Calculated properties

We ran r²SCAN+U and HSE06 on AgMnV2O7 (C2) and found that its centre of the most intense infrared absorption band is 751 cm-1, its intensity of the strongest IR band is 3777 km/mol, its summed IR intensity ΣI_IR is 14183 km/mol and its maximum polar-mode LO frequency ω_LO is 973 cm-1.
We ran DFT-r2SCAN on La4MgSi3O13 (P63, hexagonal) and found that its r.m.s. amplitude of thermal vibration of O along the c-axis at T = 298 K is 0.092 Å and its root-mean-square displacement of oxygen perpendicular to the c axis at 298 K is 0.092 Å.